DFT results

According to LDA, In₃GaP₂Sb₂ (Cm) has a formation enthalpy of -0.1 eV/atom. According to PBEsol, Zn₃AsBr₂Cl (Pm) has a formation enthalpy of -0.7 eV/atom. At the PBEsol level, Ag3NbS2Te2 (Cmm2) shows a formation enthalpy of -0.4 eV/atom. According to BEEF-vdW, TiZrSnSe₆ (R3) has a formation enthalpy of -0.9 eV/atom. At the rev-vdW-DF2 level, Bi₂Te₂SeS (P-1) shows a formation enthalpy of -0.2 eV/atom. According to PBEsol, ordered Sn₀.₂₅Ge₀.₁₂₅Si₀.₆₂₅ (R3m) has a formation enthalpy of 0.1 eV/atom. According to r2SCAN, Ru3RhAl4 (Cmmm) has a formation enthalpy of -0.9 eV/atom. According to LAK, ordered Mg₀.₅Cd₀.₅Sc (P4/mmm) has a formation enthalpy of -0.2 eV/atom. According to PBEsol, Sr₂IrGa (R3m) has a formation enthalpy of -0.4 eV/atom. According to GAM, CrSi₂ (Fddd) has a formation enthalpy of -1.1 eV/atom. In experiments on CrSi2 (C40, P6222), the formation enthalpy is -100.4 kJ/mol (298 K). According to LDA, TaNiGa (I4mm) has a formation enthalpy of -0.3 eV/atom. At the LDA level, ScAgZnAl (F-43m) shows a formation enthalpy of -0.4 eV/atom. At the MACE-MPA-0 (machine-learned potential) level, CrCu2Pd (P4/mmm) shows a formation enthalpy of 0.1 eV/atom. At the PBEsol level, GeSiCSn (P3m1) shows a formation enthalpy of 0.4 eV/atom. According to AM05, Al4As3Bi (Amm2) has a formation enthalpy of -0.2 eV/atom. At the HSE06 level, V₄CN₃ (Cmm2) (remark: doubtful: it includes the strain energy of another functional's geometry) shows a formation enthalpy of -1.0 eV/atom. According to PET-OMat-S (machine-learned potential), Y2RuCoZn (Imm2) has a formation enthalpy of -0.3 eV/atom. At the LDA level, GaAl₄BP₆ (Cm) (remark: doubtful: it includes the strain energy of another functional's geometry) shows a formation enthalpy of -0.4 eV/atom. At the r²SCAN+SOC level, Zr2Si (I4/mcm) shows a formation enthalpy of -0.8 eV/atom. Measurements on it find a formation enthalpy of -210 kJ/mol (298 K). At the r²SCAN-L level, Cs₂NaAsBr₆ (Fm-3m) shows a formation enthalpy of -1.5 eV/atom. According to LDA, CuCdGaS3 (Cm) (remark: doubtful: it includes the strain energy of another functional's geometry) has a formation enthalpy of -0.6 eV/atom. At the PBEsol level, Y₆Ge₂TeSe₃ (C2) shows a formation enthalpy of -1.6 eV/atom. According to WC, Rh₃IrAl₄ (P4/mmm) has a formation enthalpy of -1.0 eV/atom. According to PET-MAD-S 1.6 (machine-learned potential), Ge3S2Se (Immm) has a formation enthalpy of -0.2 eV/atom. At the PET-MAD-S 1.6 (machine-learned potential) level, Sr₂IrPtGe₆ (Amm2) shows a formation enthalpy of -0.6 eV/atom. According to optB88-vdW, TiSn₂S₅Se (P3m1) has a formation enthalpy of -0.8 eV/atom. According to r²SCAN+rVV10, Sr2Ni3AuZn4 (Amm2) has a formation enthalpy of -0.2 eV/atom. According to BEEF-vdW, SnGe₆C (Cm) has a formation enthalpy of 0.3 eV/atom. At the PET-OMAD-S (machine-learned potential) level, Sc₄Nb₄SnGe₃ (I4mm) shows a formation enthalpy of -0.6 eV/atom. At the MS2 level, Sr₃OTe₂ (P-3m1) (remark: doubtful: it includes the strain energy of another functional's geometry) shows a formation enthalpy of -1.9 eV/atom. According to PET-OMat-S+D3(BJ) (machine-learned potential), Li₃Ba₂SrP₃ (R32) has a formation enthalpy of -0.9 eV/atom. At the PBEsol level, Y₂SnS₄ (C2/m) shows a formation enthalpy of -1.6 eV/atom.